Computed values

r2SCAN+rVV10 predicts that the reaction O-H* + Hf(NMe2)4 → O-Hf(NMe2)3* + HNMe2 (Hf(NMe2)4 = tetrakis(dimethylamido)hafnium) at a full inhibitor layer of 1-octanethiol (bound by OctSH + OH* → C8H17S* + H2O; 4.2 per nm²), less one molecule per cell, on amorphous HfO2 with 6.7 OH per 100 Å² of surface (supercell area of 1.19 nm²) (remark: an unconfirmed saddle; one patch of a glass that a learned potential made) has a d(H–N) of the reacting pair at the TS of 1.43 Å, a d(Hf–O) of the reacting pair at the TS of 4.04 Å, a d(O–H) of the reacting pair at the TS of 1.11 Å and a d(Hf–N) of the reacting pair at the TS of 2.18 Å.